Computed values

A substitutional Cd dopant (Cd_Rh) in Rh in Fm-3m, No. 225 was studied in DFT (r2SCAN), where its Bader charge of Cd equals 0.45 e, its magnetic moment of Cd equals 0 μB and its shortest Cd-Rh distance equals 2.74 Å.